DFT results

crystal & symmetry & case & functional & shear elastic modulus [GPa] & Young modulus [GPa] & expt. \\
\hline
TbFeSi2 & Cmcm & - & PBE & 79.1 & 195 & - \\
NiGe$_2$ & Fm$\bar{3}$m & - & r2SCAN & 36 & 99 & - \\
MgAu$_6$Sb & P4/mmm & - & r²SCAN+rVV10 & 16.7 & 48 & - \\
MnWN$_2$ & P6$_3$/mmc & - & r2SCAN & 137.2 & 353 & - \\
TlSbTe2 & P-1 & - & r²SCAN+rVV10 & 10.9 & 28.1 & - \\
TlBi$_2$O$_4$Br & P4/mmm & - & r²SCAN+rVV10 & 27 & 73 & - \\
Na$_2$O & Fm$\bar{3}$m & - & PBE & 30.3 & 74 & - \\
KAuS2 & Pmmm & no spin & r2SCAN & 10 & 27 & - \\
Ni$_3$Zn$_2$Al & P4/mmm & - & r2SCAN & 53 & 143 & - \\
DyNi4B4 & R-3m & - & PBE & 102 & 264 & - \\
TbHO & Pnma & - & PBE & 42 & 111 & - \\
HgCdTe2 & Pmc21 & - & r²SCAN+rVV10 & 13 & 35 & - \\
K$_2$NaNbO$_4$ & P2$_1$/m & - & r2SCAN & 12 & 34 & - \\
Tc$_3$Ni & P6$_3$/mmc & - & r2SCAN & 162 & 414 & - \\
anatase-type ZrO$_2$ & I4$_1$/amd & - & PBE & 39 & 110 & ZrO2 (monoclinic, P21/c): shear modulus = 97 GPa (polycrystal, extrapolated to zero porosity); ZrO2 (phase not stated): Young's modulus = 207 GPa (ceramic, typical value) \\
Eu$_2$Lu$_4$Al$_5$ & I4/mmm & - & r2SCAN & 32 & 78 & - \\
K2Mg(CO3)2 & R-3m & - & r²SCAN+rVV10 & 27 & 71 & - \\
Pa$_2$SiSe & R$\bar{3}$m & - & r2SCAN & 53 & 137 & - \\
SrPd2Sb2 & P4/nmm & - & r2SCAN & 19 & 52 & - \\
Mg$_4$SiN$_4$ & P$\bar{4}$3m & - & r2SCAN & 108 & 261 & - \\
Ti$_2$VC$_3$ & I4/mmm & - & r2SCAN & 206 & 497 & - \\
Ca$_2$ZrBe$_4$Si$_2$ & P$\bar{3}$m1 & ISPIN = 1 & r2SCAN & 56 & 135 & - \\
FeCo$_3$B$_4$ & Pmm2 & - & r2SCAN & 151.4 & 387 & - \\
Ti$_3$Ni$_4$Al & Im$\bar{3}$m & - & PBE & 40 & 112 & - \\